Crystal & Case & Functional & Remark & Removal energy (at the easiest site found, with any ligands taken from the surface) [eV] \\
\hline
initially bare TiN(100) in which 5.6 N per nm² have been substituted by O & removal of one surface atom as TiO2(g), 0.71 nm² surface cell & rev-vdW-DF2//r2SCAN+rVV10 & not checked against measurements; an upper bound & 10.20 \\